| Crystal | Space group | Case | Functional | Remark | Result |
|---|---|---|---|---|---|
| Pt7Ge | Fm-3m | neutral Pt vacancy (V_Pt) (next to 12 Pt), calculated in a cell of 32 atoms | DFT (LDA) | - | electronic DOS in a window of about ±0.4 eV centered on the Fermi energy 0.980 states/eV per atom |
| FeCu2Al4(101) | I4/mmm | 7.6 Å thick film | DFT-r2SCAN | - | electron work function 4.59 eV |
| LaAu2AgAl2(11-20) | P-3m1 | 11.0 Å thick film | r2SCAN+SOC | - | electronic DOS in a window of about ±0.2 eV centered on the Fermi energy 0.475 states/eV per atom |
| Sr3CaS4 | P4/mmm | (110) surface, 8.8 Å film | DFT-PBEsol | - | E_surf 0.44 J m⁻² |
| strontium dioxide(100) | Cmcm | 12.9 Å thick film | DFT-r2SCAN | - | ionization potential 4.27 eV |
| NaAlP2Se6 | - | sheet | WC | - | electron affinity (EA) 3.86 eV |
| VCo3 | R-3m | - | PBEsol+DMFT | - | maximum long-time d-shell magnetic moment in the paramagnetic phase 0.247 μ_B; largest instantaneous d-electron local moment 1.860 μ_B; m*/m_band 1.501 |
| In5PAsSb3 | Imm2 | (010) surface, 4.5 Å film | r2SCAN+SOC | doubtful: it includes the strain energy of another functional's geometry | E_surf 0.41 J m⁻² |